First-principles data

Task: estimate the ωB97M-V//r2SCAN+rVV10 result for MgCp2 adsorbed on bare hexagonal La2O3(0001) (coverage 0.83 × 10¹⁴ cm⁻², molecular state) (remark: not checked against measurements; partly dissociated, with a bond stretched by over 18%).
Answer: adsorbate binding energy E$_b$ (more negative = stronger binding) -1.39 eV

Task: estimate the transition-state theory on rev-vdW-DF2//r2SCAN+rVV10 result for the reaction O-Ti(OiPr)3* → O-Ti(OH)(OiPr)2* + MeCH=CH2 (alkene elimination; following O-H* + Ti(OiPr)4 → O-Ti(OiPr)3* + iPrOH; the grafted Ti is bonded to one O and one OH of the surface) on hydroxylated anatase TiO$_2$(001) with 4.7 terminal OH/nm² (surface cell area 1.28 nm²) (remark: not checked against measurements; the forward barrier counts from a state in which a bond has already changed).
Answer: log10 k (s⁻¹) for barrier crossing starting from an intermediate, 100 °C -8.1, log10 k (s⁻¹) for barrier crossing starting from an intermediate, 200 °C -3.6, log10 k (s⁻¹) for barrier crossing starting from an intermediate, 300 °C -0.6 and log10 k (s⁻¹) for barrier crossing starting from an intermediate, 400 °C 1.5

Q: What does PBEsol ΔSCF on r2SCAN+rVV10 geometries give for a Hf atom (in Cl3Hf; bonded to 3 Cl, and to 2 S of the surface) of the adsorbed product of the step S-H* + HfCl4 → S-HfCl3* + HCl on SH/H-terminated Ge(100)-(2×1) (one of each per dimer, all SH on the same side of the dimer row) (coverage 0.78 × 10¹⁴ cm⁻²) (remark: not checked against measurements; the product may have lower forms; less sure, as electrons probably drifted into a level that the hole pulls down; less sure for a transition metal in a compound)?
A: The Hf 4f7/2 XPS peak shift in binding energy, referenced to Hf with 4 bonded Cl neighbours in HfCl$_4$ vapour is -2.56 eV.

Task: estimate the DD-PBE0 on HSE06 geometries result for a P-for-Si substitution complexed with a Hf-for-Si substitution in β-Si$_3$N$_4$ (charge 0, spin 1/2, about C1 symmetry, nucleus: Si with 4 N at 1.68 to 1.76 Å, 2.93 Å from the atom with the most spin) (remark: this charge is never the stable one).
Answer: integrated spin magnetization in the atom's Voronoi volume 0.071 electrons

Task: estimate the r2SCAN molecular dynamics result for the recoil ejection of H from the surface of bare p(2×2) buckled-dimer (100) surface of silicon modified by adding 5.1 hydrogen atoms per square nanometer (PKA: outermost H with 1 H–Si bond to the surface, direction: outward normal, cell: 1.18 nm², temperature: 0 K) (remark: this method missed its lab check on differences between elements' cohesive energies; from the kinematics of one elastic head-on hit from behind, so not a sputtering threshold).
Answer: E$_{min}$ for He ions to deliver the threshold recoil 5.62 eV, E$_{min}$ for Ne ions to deliver the threshold recoil 19.9 eV, E$_{min}$ for Ar ions to deliver the threshold recoil 37.6 eV, E$_{min}$ for Kr ions to deliver the threshold recoil 76.9 eV, E$_{min}$ for Xe ions to deliver the threshold recoil 119 eV and electron energy at which the maximum energy transfer T$_{max}$ equals the threshold recoil energy 1.66 keV

Q: What does DFT-r2SCAN give for a Ga atom (bonded to 5 O; 3.19 Å from the defect) at an O vacancy holding one H (charge +1; as H on metal; the missing O was bonded to 2 In and 1 Zn; nearest metals In at 2.1 Å, Zn at 2.5 Å, Zn at 2.6 Å, In at 2.7 Å and Zn at 3.2 Å) in amorphous indium gallium zinc oxide with an atomic ratio of In:Ga:Zn = 2:1:2 (remark: not checked against measurements; a learned potential made the glass; without the cell's charged background, about 0.2 eV higher per unit of positive charge; with the core hole its sign may differ)?
A: The initial-state Ga 1s binding energy relative to the average for gallium in the defect-free film is 0.21 eV and the change in the atom's initial-state Ga 1s binding energy on introducing the defect is 0.07 eV.

Q: What does HSE06 on r2SCAN geometries give for a Ga atom (neighbours O at 1.81, 1.83, 1.85 and 1.88 Å; nearest metal Ga at 3.15 Å; 4.76 Å from the defect) at an O vacancy holding one H (charge 0; as H on metal; the missing O was bonded to 2 Ga and 1 Zn; nearest metals Zn at 1.6 Å, Ga at 1.9 Å, Ga at 2.7 Å, Zn at 2.8 Å and Zn at 3.6 Å) in amorphous InGaZnO4 of low density (5.24 g/cm³) (remark: a learned potential made the glass; this form is never the stable one in HSE06)?
A: The spin-up minus spin-down s-electron count in the atomic PAW sphere is 0.003 electrons, the l = 1 projected spin population in the atom's PAW augmentation sphere is 0.003 electrons and the d spin density integrated over the atom's PAW sphere is 0.002 electrons.

Q: What does optB88-vdW//rev-vdW-DF2 give for O adatom on Rh(100) (remark: the same calculation in rev-vdW-DF2 missed its lab check)?
A: The formation energy ΔE$_f$ with respect to gaseous H$_2$O and H$_2$ is 0.19 eV.